At the DFT-r2SCAN level, La₃Mg in Imm2 shows a shortest La–Mg bond length of 3.41 angstrom and a closest La–La contact distance of 3.51 angstrom.